* KAu3Sn3 [Pmmn], (001) surface, 9.3 Å film: r²SCAN+SOC work function 4.4 eV
* As4Ni2Pd2TiZr2 [P1], neutral arsenic-on-nickel antisite (site 1 of 2), 33-atom cell: r2SCAN calculated energy gap between occupied and unoccupied states 0.000 eV
* B2CoFeLa [I-4m2]: MACE-MPA-0 (machine-learned potential) Voigt–Reuss–Hill shear modulus 62.03 GPa, Young's modulus E in the Hill approximation 157.7 GPa, elastic constant C11 254.5 GPa, elastic constant C12 39.36 GPa, elastic constant C13 71.57 GPa, elastic constant C33 166.3 GPa
* N3NbTaV [P3m1]: PBEsol electronic density of states near the Fermi level (within about 0.4 eV) 0.180 states/eV per atom, Voigt–Reuss–Hill shear modulus 241.0 GPa, Young's modulus E in the Hill approximation 586.6 GPa, elastic constant C11 624.9 GPa, elastic constant C12 208.8 GPa, elastic constant C13 152.0 GPa
* Al2Ca2MgTl4 [C2/m]: PBEsol V/N 25 Å³/atom
* Y3BiTe2 [C2/m], Gd substituting for Y (site 2 of 2), 1 in 15: r2SCAN electronic density of states near the Fermi level (within about 0.4 eV) 0.496 states/eV per atom, spin polarisation near the Fermi level -8.05 %, net spin magnetization integrated over the cell 7.12 μ_B, largest local magnetic moment (spin contribution) 7.149 μ_B
* AlC2Hf3Ta2 [Cm]: r2SCAN electronic density of states near the Fermi level (within about 0.4 eV) 0.507 states/eV per atom
* SrGeF, (11-20) film, about 8 Å thick (on the ordered crystal's own axes): PBEsol calculated energy gap 0.4 eV
* AlPd14V [P4/mmm], neutral palladium vacancy (site 2 of 5), 32-atom cell, from the pure elements: MS-PBEl (remark: doubtful: it includes the strain energy of another functional's geometry) energy of formation 1.4 eV
* BaO2Pb [Pmc2_1]: SevenNet-l3i5+D3(BJ) (machine-learned potential) largest normal-mode wavenumber at the simulation cell's Brillouin-zone center 448.4 cm⁻¹
* Hf2S3Se3Ta [R3]: r²SCAN+D3(BJ) E_f -1.5 eV per atom
* Au3La3Y2 [Immm]: PBEsol V/N 27 Å³/atom
* AgAl3Ti2 [P3m1]: AM05 electronic density of states near the Fermi level (within about 0.4 eV) 0.721 states/eV per atom
* Ti3HfCN3 [Pm-3m], neutral N-on-C antisite, 32-atom cell, from the pure elements: PBEsol energy of formation -1.7 eV
* Cu5Rh3 [R-3m], neutral rhodium vacancy, 32-atom cell, Rh-rich: optPBE-vdW (remark: doubtful: it includes the strain energy of another functional's geometry) energy of formation 0.7 eV
* Nb2S8SnZr [P3m1], neutral niobium vacancy (site 1 of 2), 48-atom cell: HLE17 electronic density of states near the Fermi level (within about 0.4 eV) 0.305 states/eV per atom
* Pd4Cu3Ga2, (10-10) film, about 7 Å thick (on the ordered crystal's own axes), with Mn for the outermost Cu: PBEsol electronic density of states near the Fermi level (within about 0.2 eV) 0.438 states/eV per atom, largest local magnetic moment (spin contribution) 4.050 μ_B
* TaCu3Zn2 [P4/mmm], neutral Zn-on-Cu antisite (13-fold site), 24-atom cell, from the pure elements: HSE06 (remark: doubtful: it includes the strain energy of another functional's geometry) energy of formation 0.0 eV
* Cu2SnBr6, neutral Cu-on-Sn antisite in a sheet, 36-atom cell: r²SCAN+D3(BJ) work function 6.2 eV
* MnPZr [Pnma]: PET-OMat-S (machine-learned potential) V/N 15 Å³/atom
* Co2Fe6Mn6Ni [Cm]: MEAM (force field) shear sound speed (polycrystalline) 2.535 km s⁻¹, Debye temperature ΘD from the average sound velocity 372.6 K
* AuBa2O4 [I4/mmm]: r2SCAN V/N 16 Å³/atom
* N2ScY [P2/m], nitrogen-site phosphorus (site 2 of 4), 1 in 12: HSE06 calculated largest energy gap near the Fermi level 0.529 eV, calculated energy gap between occupied and unoccupied states 0.529 eV
* ordered Mg0.4Cd0.4Hg0.2Te [Imm2], (100) surface plane, 4.6 Å film: HSE06 calculated min. direct gap 2.887 eV